Calculated properties

crystal	symmetry	case	method	energy relative to the unstrained cell [meV/atom]	shear stress [GPa]
Ti2N	P-3m1	+2.4% shear strain between [11-20] and [1-100]	GFN1-xTB (tight binding)	1.997	2.179